| formula | symmetry | system | functional | net spin magnetic moment per cell [Bohr magnetons] | largest local magnetic moment (spin contribution) [Bohr magnetons] |
|---|---|---|---|---|---|
| BiAlCd$_2$O$_6$ | R3, No. 146 | point defect V$_{Bi}^{0}$, supercell of 40 atoms | HSE06 | 5 | 0.713 |